[RPBE//r2SCAN+rVV10] amorphous SiO₂ with an OH coverage of 4.1 nm⁻², etch step (*O)2Si(OH)2 + HF(g) → (*O)2SiF(OH) + H2O(g) (HF replacing OH), Si site with initial Si–O bond lengths of 1.60, 1.63, 1.64 and 1.64 Å, cell area 1.45 nm² (remark: r2SCAN+rVV10 missed its lab check on barriers; one patch of a glass that a learned potential made; one site of one small amorphous model; the surface is metastable, as it has a lower form): activation barrier (from the adsorbed state) = 1.12 eV
[B3LYP-D4/C-PCM] third transition state in the aqueous cleavage of the Si-O bond of Si(OH)2-O in the ring Si(OH)2O(SiH2O)3 (a cluster model of SiO2) by HF, 3 further explicit waters, etchant at 1 mol/L, associative path; at this point: H transfer: Si-O distance (bond to the leaving group) = 1.870 Å, magnitude of the imaginary frequency = 550 cm-1
[r2SCAN+rVV10] amorphous Al₂O₃ with 7.2 OH groups/nm², C atom (in a molecule with no bond to the surface; bonded to 3 H and C; one of 4 alike) of intact adsorbed SiH3(NiPr2), adsorbed at an areal density of 0.90/nm² (remark: one small patch, and a learned potential made the glass; the surface is metastable, as it has a lower form): bond length C-H = 1.09 Å, bond length C-C = 1.53 Å, height above the adsorbate-free surface's top heavy atom = 3.6 Å
[HISS + one-dimensional multiphonon theory with HSE06 coupling] wurtzite AlN, V_{N}–V_{Al} complex, spin magnetic moments of 1 and 0 μB in charge states +1 and 0, respectively, metastable in charge state 0 (remark: from an extrapolated curve; such values missed their lab check badly, and real capture can be far faster): direct multiphonon capture cross-section at 300 K (hole capture at charge 0) = 2.2e-19 cm²
[HSE06] monoclinic HfO₂ (P2₁/c, monoclinic), S_{O}–S_{O} complex, charge +1, spin 1/2, on the O site with 3 Hf at a mean 2.08 Å and the O site with 3 Hf at a mean 2.08 Å, about C1 symmetry, nucleus: Hf with 6 O at 2.04 to 2.26 Å and 1 S at 2.60 Å, 2.6 Å from the atom with the most spin (remark: this charge is never the stable one): net spin on the atom (in its Voronoi cell) = -0.001 electrons, net d spin on the atom (in its PAW sphere) = -0.001 electrons
[HSE06] monoclinic ZrO2 (P21/c), Pt on Zr's site, charge +2, spin 1, about C1 symmetry, nucleus: O with 3 Zr at 2.05 to 2.20 Å, 2.76 Å from the atom with the most spin (remark: a lower, rearranged state exists): isotropic ¹⁷O hyperfine coupling a = -4.08 MHz, axial ¹⁷O hyperfine coupling b (A∥ = a + 2b) = -4.00 MHz, net spin on the atom (in its Voronoi cell) = 0.044 electrons, net s spin on the atom (in its PAW sphere) = 0.001 electrons, net p spin on the atom (in its PAW sphere) = 0.041 electrons
[r2SCAN] Si(110) with one Si-H bond per outermost atom, of which 9.6 per nm² are converted to Si-F, recoil ejection of SiF from the surface, recoil group: whole SiF, direction: outward normal, Si-Si bonds to surface: 3, depth of group's Si below highest atom: 1.34 Å, cell: 1.25 nm², temperature: 0 K (remark: Bader's method divides the host's own bonds unreliably): Bader charge of the kicked Si (before the kick) = 0.80 e, mean Bader charge of the Si bonded to it (before the kick) = 0.63 e
[r2SCAN] amorphous InGaZnO4 (cooled at 270 K/ps), O atom (bonded to 1 In, 2 Ga and 1 Zn; 2.83 Å from the defect) at an O vacancy with one H 3.6 Å away (charge -1; as H on metal; the missing O was bonded to 2 In and 1 Ga; the metals nearest to the vacant site are Zn at 1.5 Å, In at 1.9 Å, Zn at 2.1 Å, Zn at 2.6 Å and Ga at 3.0 Å) (remark: not checked against measurements; a learned potential made the glass; metals trap two of the electrons, and in HSE06 such forms are almost never as stable as charge +1; includes a lasting rearrangement of the glass; without the cell's charged background, about 0.2 eV higher per unit of positive charge; with the core hole its sign may differ): initial-state O 1s binding-energy shift (relative to its element's mean in the defect-free film) = 0.60 eV, initial-state O 1s binding-energy shift (relative to the same atom without the defect) = -0.07 eV
[r2SCAN+rVV10//rev-vdW-DF2] the reaction HCOOH* → COOH* + H* on Mo(110) precovered with 1.7 C6H6 per nm², 1.75 nm² cell (remark: the same calculation in rev-vdW-DF2 missed its lab check on clean surfaces' barriers; the barrier may be too high, as the path starts above the reactants' lowest state; any barrier to entering the layer is left out): energy of the transition state relative to the gas-phase reactant = -1.57 eV
[HSE06] alpha-quartz GeO₂, V_{O}–V_{Ge} complex, q = +1, S = 1/2, approximately C1 symmetry: net spin on all the Ge atoms = -0.01 electrons, net spin on all the O atoms = 1.01 electrons
[r2SCAN+rVV10] unpassivated clean InSb(110) surface, reaction H2S(g) → SH* + H* (dissociative adsorption; SH goes to the In atom and H to the Sb atom) at two bonded surface atoms (bare In and bare Sb), surface cell area 1.80 nm² (remark: not checked against measurements): adsorption energy before reaction (negative if bound) = -0.70 eV, reaction energy (from the separated reactants to the product) = -0.29 eV, reaction energy (from the separated reactants to the product, at the best site found) = -0.58 eV
[r2SCAN+rVV10//rev-vdW-DF2] reaction Si2H6* → SiH3SiH2* + H* on Si-terminated MnP-type RhSi(011) (axes b < a < c) precovered with 4.4 CH2CHCH2 per nm², 1.58 nm² surface supercell (remark: the same calculation in rev-vdW-DF2 missed its lab check on clean surfaces' barriers; an adsorbed state may be short-lived; the barrier may be too high, as the path starts above the reactants' lowest state; the layer rearranges into a higher form than its reference, and a lower one may exist; the saddle is mainly another motion than the bond's breaking): activation barrier from the adsorbed reactant = 1.03 eV